DFT results

[r2SCAN+D4] Li₆PO₅F (#216): minimum optical phonon frequency ω_min at the Γ point (imaginary modes negative) = -202.7 cm⁻¹, mean clamped-ion dielectric constant = 2.333, n_avg (long-wavelength limit, mean over directions) = 1.527, signed birefringence (nε − nω) = 0.000
[HSEsol] Zr2N (I41/amd): minimum optical phonon frequency ω_min at the Γ point (imaginary modes negative) = 168.6 cm⁻¹
[PET-OMat-S (machine-learned potential)] Ca₂CuO₃ (#71), -3% axial strain in the [100] direction: minimum optical phonon frequency ω_min at the Γ point (imaginary modes negative) = 157.8 cm⁻¹
[r²SCAN] CaNiAlSi₂ (#119): minimum optical phonon frequency ω_min at the Γ point (imaginary modes negative) = 114.4 cm⁻¹
[PBEsol] Ir₂PtAl₄ (#166): minimum optical phonon frequency ω_min at the Γ point (imaginary modes negative) = 95.26 cm⁻¹
[HSE06] CaCo₂Si₂ (#139), +3% axial strain in the [110] direction: minimum optical phonon frequency ω_min at the Γ point (imaginary modes negative) = 198.5 cm⁻¹
[PBEsol] Mg₃ZnO₄ (#166), -1.6% axial strain in the [1-100] direction: minimum optical phonon frequency ω_min at the Γ point (imaginary modes negative) = 121.2 cm⁻¹, average lattice thermal conductivity at 300 K = 12.00 W/m·K, phonon thermal conductivity perpendicular to the c-axis at 300 K = 15.07 W/m·K, κL along the c axis at 300 K = 5.854 W/m·K, κl,avg (300 K, no isotope scattering) = 12.54 W/m·K
[EAM (force field)] PtNi₃ (#166): minimum optical phonon frequency ω_min at the Γ point (imaginary modes negative) = 67.77 cm⁻¹
[HSE06] AuCuSb (#216), lattice parameters set to AuSnSb values: minimum optical phonon frequency ω_min at the Γ point (imaginary modes negative) = -50.61 cm⁻¹
[PBEsol] Bi6WO12 (R-3), +1.5% shear strain between [1-100] and [11-20]: minimum optical phonon frequency ω_min at the Γ point (imaginary modes negative) = 66.66 cm⁻¹, mean clamped-ion dielectric constant = 7.139, n_avg (long-wavelength limit, mean over directions) = 2.672
[HSE06] ScZrN (#187), +1.5% biaxial strain parallel to (11-20), zero out-of-plane strain: minimum optical phonon frequency ω_min at the Γ point (imaginary modes negative) = 46.41 cm⁻¹
[PBEsol] Nb₅Pt (#12): minimum optical phonon frequency ω_min at the Γ point (imaginary modes negative) = 109.5 cm⁻¹
[PET-OMat-S+D3(BJ) (machine-learned potential)] NbAs₂ (#12), +1.5% (001) biaxial strain: minimum optical phonon frequency ω_min at the Γ point (imaginary modes negative) = 122.4 cm⁻¹
[PBEsol] K₄GaBr₅ (#79): minimum optical phonon frequency ω_min at the Γ point (imaginary modes negative) = 36.67 cm⁻¹
[HSE06] CuIn₂SnBi (#156): minimum optical phonon frequency ω_min at the Γ point (imaginary modes negative) = 47.90 cm⁻¹
[r²SCAN] Hg₅S₃Te₂ (#44): minimum optical phonon frequency ω_min at the Γ point (imaginary modes negative) = 13.60 cm⁻¹
[PET-OMAD-S (machine-learned potential)] Cd₅SnS₄Se₂ (#164): minimum optical phonon frequency ω_min at the Γ point (imaginary modes negative) = 37.50 cm⁻¹
[r²SCAN] NaNbS₃ (#38): minimum optical phonon frequency ω_min at the Γ point (imaginary modes negative) = -46.66 cm⁻¹
[r²SCAN] CsTlGeCl5Br (Imm2): minimum optical phonon frequency ω_min at the Γ point (imaginary modes negative) = 12.31 cm⁻¹
[SevenNet-0 (machine-learned potential)] CsZn₂BO₃Cl₂ (#155), -0.5% (0001) biaxial strain: minimum optical phonon frequency ω_min at the Γ point (imaginary modes negative) = 31.73 cm⁻¹
[r²SCAN] Na₂LiInBr₂Cl₄ (#1), +0.8% axial strain in the [100] direction: minimum optical phonon frequency ω_min at the Γ point (imaginary modes negative) = 50.74 cm⁻¹, mean clamped-ion dielectric constant = 2.724, n_avg (long-wavelength limit, mean over directions) = 1.650
[PET-OMat-S (machine-learned potential)] BaAg₂InSn (#44): minimum optical phonon frequency ω_min at the Γ point (imaginary modes negative) = 18.30 cm⁻¹
[HSE06] ZrAl3-type Pd₃In (#139), +2% biaxial strain parallel to (100), zero out-of-plane strain: minimum optical phonon frequency ω_min at the Γ point (imaginary modes negative) = 87.19 cm⁻¹
[PBEsol] GaS (#58), -1% axial strain in the [100] direction: minimum optical phonon frequency ω_min at the Γ point (imaginary modes negative) = 62.20 cm⁻¹, mean clamped-ion dielectric constant = 7.476, n_avg (long-wavelength limit, mean over directions) = 2.734; vs lab value: unstrained GaS (P63/mmc): refractive index 2.715 (at 633 nm); unstrained GaS (hexagonal, P63/mmc): electronic permittivity 5.3 (along c)
[PBEsol] InGa2As3 (Imm2): minimum optical phonon frequency ω_min at the Γ point (imaginary modes negative) = 57.75 cm⁻¹, average lattice thermal conductivity at 300 K = 17.66 W/m·K, κl,avg (300 K, no isotope scattering) = 17.77 W/m·K
[PET-OMat-S (machine-learned potential)] Mg2LaInSi (I4mm): minimum optical phonon frequency ω_min at the Γ point (imaginary modes negative) = 91.44 cm⁻¹
[AM05] CaH₄S₂Br₂ (#12): minimum optical phonon frequency ω_min at the Γ point (imaginary modes negative) = -220.4 cm⁻¹
[PBEsol] ScCuSeTe (#166): minimum optical phonon frequency ω_min at the Γ point (imaginary modes negative) = 33.77 cm⁻¹
[PBEsol] Y₂SiSe (#141): minimum optical phonon frequency ω_min at the Γ point (imaginary modes negative) = 93.32 cm⁻¹
[PET-MAD-S 1.6 (machine-learned potential)] MoO₃ (#9): minimum optical phonon frequency ω_min at the Γ point (imaginary modes negative) = 92.18 cm⁻¹
[SevenNet-0 (machine-learned potential)] ZrPtPdIn (#216): minimum optical phonon frequency ω_min at the Γ point (imaginary modes negative) = 47.64 cm⁻¹
[CHGNet 0.3.0 (machine-learned potential)] NbVB8 (C2/m), at 12 GPa: minimum optical phonon frequency ω_min at the Γ point (imaginary modes negative) = 126.7 cm⁻¹